Simulation summary

PdNi2Zn (P4/mmm) by BLYP => total magnetic moment per atom 0.29 μ_B/atom
SrSnTeO6 (P312) by DFT-LDA => harmonic average of the effective mass of holes over crystal directions 4.000 m_0
RbNaMgO2 (C2/c), +1.5% (001) biaxial strain by r²SCAN => unit cell dimension a 6.841 Å, b lattice parameter 10.24 Å, unit-cell parameter c 5.498 Å, ρ 3.394 g cm⁻³, mean nearest-neighbor separation 2.253 Å, smallest first-neighbour distance of rubidium 2.955 Å
Ag2CdSnSeS3 (Pm) by PET-OMAD-S (machine-learned potential) => Hill shear modulus 10.37 GPa, aggregate Young's modulus Y (VRH) 29.18 GPa, ω_max(Γ) of the simulation cell 331.8 cm-1, mixing energy relative to Ag2CdSnS4 and Ag2CdSnSe4 in the Pm structure 9.504 meV/atom, ν (Hill average) 0.406, longitudinal wave velocity of the polycrystalline aggregate 3.551 km s⁻¹
ZnY3N (Pm-3m) by GGA-PBEsol => ΔHf -0.87 eV per atom
SrCa2NAs (P4/mmm) by GLLB-SC => electron effective mass m* 0.24 m_0
YGaP2 (P-4m2) by r²SCAN => ρ 3.584 g cm⁻³, mean nearest-neighbor separation 2.492 Å, unit cell dimension a 4.079 Å, unit-cell parameter c 6.144 Å, mean distance between the phosphorus site and the 4 closest atoms 2.559 Å
PdNi2Ga (P4/mmm), +0.8% biaxial strain in the (110) plane by GGA-PBEsol => mean atomic volume 12.3 Å³/atom
MnFe2Co3 (P2/m) by MEAM (force field) (remark: without LO-TO splitting) => highest optical phonon frequency at Γ 343 cm-1
Sr2Mn2OTe2F2 (I4/mmm), at the lattice parameters of Sr2Mn2OSe2F2 by SevenNet-l3i5 (machine-learned potential) (remark: without LO-TO splitting) => highest optical phonon frequency at Γ 439 cm-1
HfPtGa2 (Cmcm) by rev-vdW-DF2 => DOS near EF (about ±0.4 eV) 0.363 states/eV per atom
NbV2C2 (R-3m) by GGA-PBEsol => lowest zone-centre optic mode frequency (negative when imaginary) 171.9 cm-1, phonon-limited basal-plane resistivity at 300 K 17.06 μΩ·cm, c-axis electron-phonon resistivity at 300 K 15.77 μΩ·cm, electron-phonon coupling strength λ 0.354, 300 K electron mean free path 6.793 nm
Hg2SiGePAs3 (P1) by GGA-PBEsol => B0 67 GPa
RbKH2Cl4 (I422) by GGA-PBEsol => ΔHf -1.33 eV per atom
GaPOS3 (P1) by HSE => ΔHf -0.89 eV per atom
ZrRuFeGe (F-43m) by AM05 (remark: doubtful: the gap is so narrow that the bands may be crossed or inverted) => computed minimum direct energy gap 0.067 eV